An N atom (bonded to 3 Ga at 1.81 to 1.88 Å; 3.0 Å from the defect's centre; 1.0 Å into the GaN from the interface at the N face (000-1) of GaN) at an N vacancy (charge +1; 3.3 Å into the GaN from the interface at the N face (000-1) of GaN) in a stack of GaN with Si₃N₄ films on its polar faces was studied in r2SCAN ΔSCF on HSE06 geometries (remark: atoms' shifts narrowly missed their lab check; one small model of the interface), where its N 1s core-level shift relative to the same atom in the defect-free structure equals 0.72 eV. An O atom (bonded to 4 In; 3.08 Å from the defect) at interstitial H (charge -1; as H on metal; nearest metals In at 1.8 Å, In at 2.6 Å, In at 2.9 Å, In at 3.0 Å and In at 3.1 Å) in amorphous In-Ga-Zn oxide (In:Ga:Zn = 10:1:1) was studied in DFT (r2SCAN) (remark: such values missed their lab check; a learned potential made the glass; the structure isn't a minimum in HSE06; usually not the lowest form at this charge), where its ¹⁷O quadrupole coupling constant (C_Q) equals -2.64 MHz and its ηQ equals 0.51. The (S_{Ge}–B_{Ge}) defect complex in diamond-cubic Ge (using measured cell parameters, net charge +1) was studied in DFT (r2SCAN), where its avg. Bader charge (3 Ge sites, 2.8 Å from defect center) equals 0.11 e, its avg. Bader charge (3 Ge sites, 3.3 Å from defect center) equals 0.25 e, its avg. Bader charge (5 Ge sites, 4.0 Å from defect center) equals 0.01 e, its avg. Bader charge (5 Ge sites, 4.2 Å from defect center) equals 0.00 e and its avg. Bader charge (3 Ge sites, 4.9 Å from defect center) equals 0.00 e. a freestanding (011)-oriented ZrO₂ thin film 8 cation layers thick, cut from the ferroelectric orthorhombic Pca2_1 phase (polarization along c, per 38 Å² cell: 4 H₂O on each side, 1 H⁺ removed from the positive side and added to the negative side) was studied in r2SCAN+rVV10 (remark: not checked against measurements; some molecules are loosely bound and turn easily; sensitive to the arrangement of H), where its vacuum level offset ΔE_vac (positive polar face minus negative polar face) equals 1.31 eV. An F atom (in F3Si; bonded to Si) of reacted SiF4 (split into F3Si (on Ta) and F (on Ta)) on clean Ta(110) surface (θ = 0.81 nm⁻²) was studied in r2SCAN on r2SCAN+rVV10 geometries (remark: other products may be lower), where its Bader atomic charge q(F) in the electronic ground state equals -0.84 e, its Q_Bader of F (final state, incl. core-hole charge) equals -0.06 e and its Bader electrons gained by the adsorbate upon core-hole creation (overestimates the charge transfer) equals 0.67. The (Hᵢ–Si_{In}) defect complex in ZB InP (0 charge state, C_3v configuration) was studied in DFT (r2SCAN), where its length of the H–Si bond at the defect center in a supercell of 64 lattice sites with single-k-point sampling equals 1.522 Å and its total spin magnetic moment equals 0 Bohr magnetons. N diffusion along the Σ13 (31-40)[0001] symmetric tilt grain boundary in hcp Ru was studied in DFT (r2SCAN) (remark: this method missed its lab check), where its E_segr vs the solute in its ground-state site in bulk Ru (<0 = bound) equals -1.52 eV. Within RPBE, H diffusion along the Σ9 (114)[11̄0] symmetric tilt grain boundary in bcc W (remark: the same calculation in r2SCAN missed its lab check) is found to have an E_segr vs the solute in its ground-state site in bulk W (<0 = bound) of -1.02 eV. one Nb atom filling a single Al vacancy 4.1 Å beneath the Al/Co-terminated (110) facet of CoAl was studied in RPBE on rescaled rev-vdW-DF2 geometries (remark: the same calculation in rev-vdW-DF2 missed its lab check on pure metals), where its substitution energy of Nb for Al relative to bulk Nb and bulk Al equals 0.85 eV. Within r2SCAN+rVV10, the band of the rock of CH3 bonded to Si (the highest in wavenumber of 3 such; 3 modes per cell) at the reacting site after the step SiMe3Cl → SiMe3* + Cl* on bare monoclinic HfO2(-111) (1.3 nm² cell) (remark: not checked against measurements; the product may have lower forms) is found to have an out-of-plane IR intensity per cell of 11 km/mol. Within PBE0-D3(BJ)/SMD//B3LYP-D4 with no outer waters, the aqueous conversion of [Ce(C2H4O7P2)(H2O)4]⁻ (roughly pentagonal bipyramidal, doublet, ligand bound by 3 phosphoryl O, protonated at alcohol O) to [Ce(C2H5O7P2)(OH)(H2O)3]⁻ (octahedral, doublet, ligand bound by 2 phosphoryl O, protonated at alcohol O and phosphoryl O) (balanced by liquid water; ligand, in any protonation state: 1-hydroxyethane-1,1-diphosphonate) (remark: not checked against measurements) is found to have a standard Gibbs energy change (ΔG°, 25 °C) of 4.9 kJ mol⁻¹. Within r2SCAN+rVV10, one H atom on free-standing monolayer 1H-MoS2 with one S vacancy in the upper face is found to have a zero-point correction to the barrier to pass through the sheet from where it lands (from above) of 0.01 eV. Within r2SCAN-D4//ωB97X-D3(BJ), the product complex of the gas-phase protolysis Hf(N(CH3)2)4 + CH3CH(CH3)OH → Hf(CH3CH(CH3)O)(N(CH3)2)3 + HN(CH3)2 (singlet) (remark: not checked against measurements) is found to have a H − H(separated reactants) at 298 K of -139.7 kJ mol⁻¹. an extra Au atom in organosilicate glass (SiCOH) with one methyl group to each Si (charge state q = -1, lowest-energy site per supercell, averaged over supercells) was studied in DFT (r2SCAN) (remark: this method missed its lab check; the glass is a bond-switching model), where its shortest interatomic distance from Au equals 1.95 Å. atomic H adsorbed on Si-terminated IrSi(011) (axes b < a < c) precovered with 8.9 Cl per nm² (surface cell area 1.57 nm²) was studied in RPBE//rev-vdW-DF2 (remark: the same calculation in rev-vdW-DF2 missed its lab check on clean surfaces), where its energy of formation from H₂(g) equals -0.35 eV and its change in adsorption energy relative to the clean surface (positive = weaker binding) equals -0.12 eV. Within r2SCAN+rVV10//rev-vdW-DF2, SiH₄* → SiH₃* + H* on TaSi₂(101̄2), Si-terminated, 7.9 CH₃ nm⁻² precoverage (surface cell area 1.53 nm²) (remark: the same calculation in rev-vdW-DF2 missed its lab check on clean surfaces' barriers; the layer has a lower arrangement that the search missed; the surface itself rearranges; the layer rearranges into a higher form than its reference, and a lower one may exist) is found to have a TS energy shift, covered minus clean surface, gas-referenced of 0.03 eV. the product complex of the gas-phase ligand exchange SnCl2 + Al(N(CH3)2)3 → Sn(N(CH3)2)Cl + Al(N(CH3)2)2Cl (spin multiplicity 1) was studied in ωB97X-D3(BJ), where its r_Sn–Cl (bond cleaved in the reaction) equals 4.57 Å, its Sn–Cl Mayer BO (bond cleaved in the reaction) equals 0.00, its r_Al–N (bond cleaved in the reaction) equals 1.94 Å, its Al–N Mayer BO (bond cleaved in the reaction) equals 0.69, its d(Sn–N) for the bond formed by the reaction equals 2.24 Å and its Sn–N Mayer BO (bond made in the reaction) equals 0.48. Within DFT (r2SCAN), an O atom (bonded to 2 In and 2 Zn; 3.18 Å from the defect) at interstitial H (charge -1; as a hydroxyl; nearest metals Zn at 2.3 Å, Zn at 2.4 Å, Zn at 2.5 Å, Zn at 2.5 Å and Zn at 2.5 Å) in amorphous ternary oxide containing indium and zinc in a mole ratio of 1 to 3 (remark: not checked against measurements; a learned potential made the glass; it may ionize in a larger cell; metals trap two of the electrons, and in HSE06 such forms are almost never as stable as charge +1; without the cell's charged background, about 0.2 eV higher per unit of positive charge; with the core hole its sign may differ) is found to have a ΔEB(O 1s, initial state) with respect to the pristine-film O average of 0.27 eV and an initial-state O 1s core-level shift (CLS) from the same atom's binding energy in the pristine structure of 0.13 eV. the reaction Co(EtCp)2* + H* → Co(EtCp)* + EtCpH* on Co(0001) (EtCpH: 1-ethylcyclopentadiene) was studied in harmonic transition-state theory on RPBE//rev-vdW-DF2 (remark: the path may rise further; an H atom lies under the surface at this top, so a lower path may exist; only an estimate, as no saddle converged), where its 200 °C forward rate constant per site at unit coverages, log10(k/s⁻¹) equals -5.6, its 300 °C forward rate constant per site at unit coverages, log10(k/s⁻¹) equals -2.5, its 400 °C forward rate constant per site at unit coverages, log10(k/s⁻¹) equals -0.3 and its log10 of the reverse rate coefficient in s⁻¹ per surface site at 300 °C, for unit coverages of the reacting species equals -4.8. Within transition-state theory on RPBE with r2SCAN+rVV10's prefactor, a single Mo adatom at an A step (with a square microfacet) of Os(0001) (remark: the same calculation in r2SCAN+rVV10 missed its lab check on barriers) is found to have a k_hop,down per path (T = 25 °C) of 3.6e-05 s⁻¹, a k_hop,down per path (T = 100 °C) of 0.10 s⁻¹, a k_hop,down per path (T = 250 °C) of 880 s⁻¹ and a k_hop,down per path (T = 400 °C) of 130000 s⁻¹. Within PBEsol on r2SCAN geometries, Mn_{Mo} in AlMo₃ [Pm3̄n, cubic] is found to have an atomic magnetic moment of manganese of 0 Bohr magnetons. an antiparallel bilayer of MgBr2 on GaSe sliding from AbbA BaC to AbbA CbA stacking (sites lettered from the bottom, anions in capitals, strained to a common lattice) was studied in r2SCAN+rVV10 (remark: not checked against measurements), where its sliding barrier out of AbbA BaC stacking equals 11.57 meV per unit cell, its sliding barrier per area (out of AbbA BaC stacking) equals 0.938 meV/Å² and its energy barrier for interlayer sliding away from AbbA CbA stacking equals 11.14 meV per unit cell. The etch step *In + *OH + HF(g) → *In-F + H2O(g) (HF turning OH into H2O; once the site has reacted with 1 HF) on In₂O₃(111) (bixbyite, Ia-3, clean surface) (1.78 nm² surface cell) was studied in RPBE//r2SCAN+rVV10 (remark: not checked against measurements; the barrier may be largely the molecule's release from another site), where its activation barrier relative to the adsorbed reactants equals 0.99 eV, its energy of the transition state with respect to the infinitely separated reactants equals 0.37 eV and its reverse barrier from the adsorbed products equals 0.41 eV. Within ωB97M-V//ωB97X-D3(BJ), the gas-phase ligand exchange Rh(Me-amd)(CO)2 + GeH4 → RhH(CO)2 + GeH3N(C(CH3)(NCH3))(CH3) (Me-amd: N,N'-dimethylacetamidinate) (remark: not checked against measurements) is found to have a 298 K reaction enthalpy of 117.5 kJ mol⁻¹, a free enthalpy of reaction ΔrG at 100 °C and 1 bar of 99.3 kJ mol⁻¹, a free enthalpy of reaction ΔrG at 200 °C and 1 bar of 93.8 kJ mol⁻¹, a free enthalpy of reaction ΔrG at 300 °C and 1 bar of 88.2 kJ mol⁻¹ and a free enthalpy of reaction ΔrG at 400 °C and 1 bar of 82.5 kJ mol⁻¹. P_{O} in cubic Dy₂O₃ was studied in hybrid DFT (HSE06) (remark: a further charge may be stable; not checked against measurements), where its most positive stable charge state equals 7 e. Within DFT (r2SCAN), Cr_{Ga} in beta-Ga₂O₃ (q = +3, 4-fold coordinated Ga site, host Ga–O bond lengths 1.84–1.87 Å) is found to have a net Bader charge of one oxygen atom located 1.6 Å from the centre of the defect of -0.89 e, an avg. Bader charge (3 O sites, 1.7 Å from defect center) of -0.95 e, an avg. Bader charge (2 Ga sites, 3.1 Å from defect center) of 1.92 e, an avg. Bader charge (4 O sites, 3.3 Å from defect center) of -1.28 e, an avg. Bader charge (4 O sites, 3.4 Å from defect center) of -1.29 e and a net Bader charge of one gallium atom located 3.4 Å from the centre of the defect of 2.00 e. The removal of one surface atom as CH(g) on diamond(100)-(2×1), with one H on each dimer atom, after adsorbing 1.0 O per nm² (1.01 nm² surface cell) was studied in HSE06//r2SCAN+rVV10 (remark: not checked against measurements; a rebuilt layer, which a real surface needn't reach; an upper bound), where its E_rem, lowest value among the sites found, any ligands sourced from the surface equals 8.48 eV. the aqueous oxidation of the Si-Si bond of Si(OH)3-SiH2PH2 (a cluster model of phosphorus-doped silicon) by HO2⁻ (3 more waters included explicitly, 1 mol dm⁻³ etchant, oxidation proceeds stepwise) was studied in r2SCAN-D4/SMD//B3LYP-D4 (remark: this method missed its lab check; the change with temperature is unreliable), where its log10 k (Eyring, per bond, k in s⁻¹, 80 °C, 1 M etchant) equals 6.7. An ordered monolayer of the carboxylic acid C9H18O2 (R-COOH → RCOO* + ½ H2, R = octyl) on bare Ti(0001) surface (4.49 molecules/nm², 1 per cell) was studied in optB88-vdW on rev-vdW-DF2 geometries (remark: not checked against measurements; r2SCAN+rVV10's magnetism here may be an artefact; noisy by about 0.05 eV), where its bare-surface work function Φ0 equals 4.58 eV. Within r2SCAN molecular dynamics, one impact of a neutral 25 eV Kr atom on reconstructed a-SiO₂ surface with F (0° incidence (along the normal), aimed 0.1 Å from the top Si atom, passing an F 0.8 Å above the top at 0.89 Å and an Si 0.4 Å below the top at 0.10 Å, slab temperature 0 K) (remark: one trajectory, not a mean; a learned potential made the glass) is found to have a max. Kr depth relative to the highest host atom (positive below, negative above) of -0.73 Å, a projectile–F d_min over the whole run of 1.88 Å, a projectile–O d_min over the whole run of 2.09 Å and a projectile–Si d_min over the whole run of 1.89 Å. Within HSE06 + one-dimensional multiphonon theory, C on Si's site next to Mg on Si's site in 4H-SiC [P63mc] (on the quasi-cubic site of Si and the quasi-cubic site of Si, net spin 1 μB at charge -1 and 0 μB at charge -2) (remark: other routes probably dominate; such values missed their lab check badly, and real capture can be far faster) is found to have an electron-capture cross section of the -1 charge state at 300 K, direct multiphonon process of 6.6e-22 cm², an electron-capture cross section of the -1 charge state at 150 K, direct multiphonon process of 1.1e-22 cm², an electron-capture cross section of the -1 charge state at 450 K, direct multiphonon process of 2.9e-21 cm², an electron trapping coefficient at 300 K via direct multiphonon emission, trap charge state -1 prior to capture of 1.3e-14 cm³/s and an activation energy of the electron capture cross-section near 300 K, charge state -1 of 0.08 eV. Within r2SCAN molecular dynamics, the Si primary knock-on atom (PKA) in Si₂N₂O (sinoite structure with axes ordered c < b < a, struck atom with 3 N and 1 O neighbours, 200-atom supercell at 0 K, kicked along [0.15 0.22 -1], 48° from pointing at a bonded neighbour, on a path that misses the N atom 3.1 Å ahead by 0.8 Å, one trajectory after a 61.6 eV recoil) is found to have a PKA displacement magnitude Δr(t = 37.16 fs) of 2.52 Å, a PKA displacement magnitude Δr(t = 54.68 fs) of 2.47 Å, a PKA displacement magnitude Δr(t = 83.12 fs) of 2.01 Å, a PKA displacement magnitude Δr(t = 123.6 fs) of 1.46 Å, a PKA displacement magnitude Δr(t = 183.64 fs) of 1.58 Å and a PKA displacement magnitude Δr(t = 275.7 fs) of 1.03 Å.